Calculated properties

When a film of C(0001) (P6₃/mmc) on La₂O₃(0001) (P-3m1) is calculated with r²SCAN+rVV10, the minimum interfacial distance is 3.15 Å and the interface dipole (ID) is -0.359 eV.